Computed values

Compound; Case; Functional; Remark; ¹⁷O NMR quadrupolar coupling parameter C_Q [MHz]; Asymmetry η_Q of the quadrupole coupling tensor
a-InGaZnO4 obtained at a quenching rate of 3 K ps⁻¹; O atom (bonded to 2 In and 1 Ga at 1.85 to 2.11 Å), defect-free quenched configuration #4; r²SCAN; "such values missed their lab check; a learned potential made the glass"; 5.08; 0.13